{"compound": "low-density non-crystalline InGaZnO4 (mass density 4.75 g/cm³)", "system": "In atom (neighbours O at 2.09, 2.09, 2.10 and 2.24 Å; nearest metal Ga at 3.09 Å; 1.73 Å from the defect) at an O vacancy (charge +1; the missing O was bonded to 1 In and 2 Ga; nearest metals In at 1.7 Å, Ga at 1.8 Å, Ga at 2.3 Å, Ga at 3.2 Å and Ga at 3.6 Å)", "method": "HSE06 on r²SCAN geometries", "remark": "not checked against measurements; a learned potential made the glass; this method's Ga and In couplings were 30 to 70% too small in two measured radicals; the isotropic part lacks core polarization; this form is never the stable one in HSE06", "isotropic ¹¹⁵In hyperfine coupling [MHz]": 1819, "principal ¹¹⁵In hyperfine value (smallest in size) [MHz]": 1765, "principal ¹¹⁵In hyperfine value (middle in size) [MHz]": 1768, "principal ¹¹⁵In hyperfine value (largest in size) [MHz]": 1925}